DFT results

Q: What does HSE06-D3(BJ)//r2SCAN+rVV10 give for the etch step (*Si)2(*SiH)GeH + F2(g) → (*Si)2GeHF + *SiHF (F2 breaking the Ge-Si dimer bond) on Si0.5Ge0.5(100)-(2×1), with one H on each dimer atom (at a site where one Ge atom starts bonded to H at 1.54, Si at 2.40, Si at 2.41, Si at 2.44 Å, 1.22 nm² cell) (remark: not checked against measurements; one random arrangement of the alloy)?
A: The reaction energy with the separated reactants as the zero of energy is -6.90 eV and the product energy relative to the isolated reactants, at the most favourable site found is -7.05 eV.

Q: What does r2SCAN+rVV10//rev-vdW-DF2 give for CH₃CN* → CH₂CN* + H* on Mo(110) (remark: not checked against measurements)?
A: The ΔE_r (each adsorbed species calculated separately) is 0.18 eV.